Calculated properties

Formula  Case  Method  Remark  Upper edge of the ALD window within the scanned range of 50 to 400 °C [°C]
thermal atomic layer deposition of ruthenium on the Ru(101̄5) surface with Ru(dmbd)(CO)₃ followed by O₂ and then H₂  doses: 10 Pa for 2 s then 100 Pa for 10 s then 100 Pa for 10 s, with 5 s purges, dmbd: 2,3-dimethylbutadiene  a mean-field microkinetic model on RPBE//rev-vdW-DF2 (worse than guessing on published processes)  this model missed its lab check; every site acts as a step edge in the model; the precursor already loosens a ligand as it lands; the model has no sink for the precursor's carbon, so any that stays limits growth; no sign that the precursor is stable; near this end, etching may be this functional's error  250
thermal Rh ALD on Rh(211) (Rh(COD)Cp/purge/O₃/purge/H₂/purge)  doses: 10 Pa for 2 s then 100 Pa for 10 s then 100 Pa for 10 s, with 5 s purges, cod: 1,5-cyclooctadiene  a mean-field microkinetic model on optB88-vdW//rev-vdW-DF2 (worse than guessing on published processes)  this model missed its lab check; every site acts as a step edge in the model; the precursor already loosens a ligand as it lands; the model has no sink for the precursor's carbon, so any that stays limits growth; no sign that the precursor is stable; saturation is unsure, as dense layers rebuild the surface  400
thermal atomic layer deposition of Mo on Mo(111) from Mo(C₆H₆)₂ and O₂, with Mo(C₆H₆)₂ dosed first  doses: 10 Pa for 2 s then 100 Pa for 10 s, with 5 s purges  a mean-field microkinetic model on r²SCAN+rVV10//rev-vdW-DF2 (worse than guessing on published processes)  this model missed its lab check; the growth of metal is probably false, as such processes give oxides; the model has no sink for the precursor's carbon, so any that stays limits growth; no sign that the precursor is stable; saturation is unsure, as dense layers rebuild the surface  400
thermal ALD of Ir on Ir(211) from Ir(acac)3, then O3, then H2  doses: 10 Pa for 2 s then 100 Pa for 10 s then 100 Pa for 10 s, with 5 s purges, acac: acetylacetonate  a mean-field microkinetic model on rev-vdW-DF2 (worse than guessing on published processes)  this model missed its lab check; every site acts as a step edge in the model; the model has no sink for the precursor's carbon, so any that stays limits growth; no sign that the precursor is stable; the precursor may go on decomposing, so the real window may end far lower; the film may be impure; near this end, the outcome rests on a by-product's vapour pressure, which is very unsure; near this end, etching may be this functional's error  375